[r2SCAN+rVV10] Cs2S2 (P4_12_12): number of electrons in occupied 5p states per Cs atom = 6.0, normalized first moment of the occupied Cs 5p projected density of states about the VBM = -8.46 eV, number of electrons in occupied 3p states per S atom = 4.9, normalized first moment of the occupied S 3p projected density of states about the VBM = -2.03 eV
[r²SCAN] Ac5TlAl5 (P-6m2): number of electrons in occupied 6d states per Ac atom = 2.3, normalized first moment of the occupied Ac 6d projected density of states about EF = -1.97 eV, number of electrons in occupied 5f states per Ac atom = 0.3, normalized first moment of the occupied Ac 5f projected density of states about EF = -2.00 eV, number of electrons in occupied 6s states per Tl atom = 1.3, normalized first moment of the occupied Tl 6s projected density of states about EF = -6.44 eV